Relaxed structures from a DFT study of the recoil ejection of SiH from the surface of initially bare Si(111), with adatoms and rest atoms (2×2), then modified (added H: 2.6 per nm²)

They can include metastable forms, forms that only their symmetry keeps from distorting, and reference structures, such as a clean host or a free molecule. Many lattices were held, and may come from another functional. Learned potentials proposed many of the starting structures, and made any amorphous part.

A slab (16 H and 75 Si atoms, net moment 2 μB), relaxed in r2SCAN with the first 36 atoms held:
91
Lattice="13.3149 0 0 -6.6574 11.531 0 0 0 25.5" pbc="T T F"
H 2.221 0.004 2
H 8.894 0.004 2.002
H 5.542 1.939 2.002
H 12.199 1.91 2.002
H 2.236 3.848 2.002
H 8.879 3.847 2
H -1.115 5.782 2.002
H 5.541 5.754 2.002
H -4.421 7.691 2.002
H 2.221 7.691 2
H -1.116 9.598 2.002
H 5.543 9.626 2.002
Si 2.219 0 3.497
Si 8.877 0 3.497
Si -1.11 1.922 3.497
Si 5.548 1.922 3.497
Si 2.219 3.844 3.497
Si 8.877 3.844 3.497
Si -1.11 5.766 3.497
Si 5.548 5.766 3.497
Si -4.438 7.687 3.497
Si 2.219 7.687 3.497
Si -1.11 9.609 3.497
Si 5.548 9.609 3.497
Si 0 0 4.282
Si 6.657 0 4.282
Si 3.329 1.922 4.282
Si 9.986 1.922 4.282
Si 0 3.844 4.282
Si 6.657 3.844 4.282
Si -3.329 5.766 4.282
Si 3.329 5.766 4.282
Si 0 7.687 4.282
Si 6.657 7.687 4.282
Si -3.329 9.609 4.282
Si 3.329 9.609 4.282
Si 3.389 1.922 6.613
Si -0.025 3.897 6.612
Si 3.297 5.72 6.624
Si 9.959 5.712 6.628
Si 0.056 7.681 6.627
Si 6.714 7.695 6.628
Si -3.36 9.657 6.624
Si 3.302 9.664 6.629
Si 6.632 11.479 6.612
Si 9.998 1.923 6.669
Si 6.649 3.854 6.673
Si -0.008 11.523 6.673
Si 1.112 1.922 7.063
Si -2.221 7.686 7.122
Si 4.436 7.689 7.123
Si 7.768 1.923 7.447
Si 11.109 0.008 7.511
Si -2.206 3.837 7.512
Si 4.43 3.849 7.511
Si 1.112 5.759 7.534
Si 7.763 5.771 7.51
Si -5.547 9.618 7.534
Si 1.104 9.605 7.509
Si -2.227 11.527 7.511
Si 1.092 1.922 9.287
Si -2.203 7.714 9.383
Si 4.455 7.663 9.383
Si 7.774 1.922 9.804
Si -2.16 3.882 9.919
Si 4.367 3.854 9.918
Si 7.788 5.83 9.91
Si 1.13 9.547 9.91
Si -2.29 11.522 9.919
Si 4.496 11.494 9.918
Si 1.115 5.752 9.963
Si -5.543 9.625 9.963
Si 2.063 0.211 10.549
Si -0.878 1.922 10.546
Si 2.063 3.633 10.55
Si -1.182 5.964 10.549
Si 5.476 9.413 10.549
Si 8.885 0.001 10.611
Si 5.556 1.923 10.61
Si 8.886 3.843 10.611
Si 5.462 5.909 10.552
Si 2.428 7.649 10.551
Si -4.229 7.728 10.552
Si -1.196 9.466 10.551
Si 1.093 1.921 11.972
Si -2.208 7.705 11.99
Si 4.449 7.67 11.99
H 8.85 0.048 12.104
H 5.611 1.923 12.103
H 8.85 3.797 12.103
H 1.093 1.922 13.467
